Simulation summary

r2SCAN run on ordered PtSe0.25S0.75 in P-4m2, at T = 600 K finished: phonon thermal conductivity = 20 W/(m·K), lattice thermal conductivity without isotope scattering = 20 W/(m·K), lattice thermal conductivity κL for 100 nm grains = 11 W/(m·K), lattice component of thermal diffusivity = 9.7 mm²/s, volumetric heat capacity at constant volume = 2.07 MJ/(m³ K), heat-capacity-weighted anharmonic phonon linewidth as a percentage of frequency = 0.66
r2SCAN run on MgSrGe in Pnma, at T = 300 K finished: phonon thermal conductivity = 3.2 W/(m·K), lattice thermal conductivity without isotope scattering = 3.3 W/(m·K), lattice thermal conductivity κL for 100 nm grains = 2.4 W/(m·K), lattice component of thermal diffusivity = 2.1 mm²/s, volumetric heat capacity at constant volume = 1.53 MJ/(m³ K), heat-capacity-weighted anharmonic phonon linewidth as a percentage of frequency = 1.4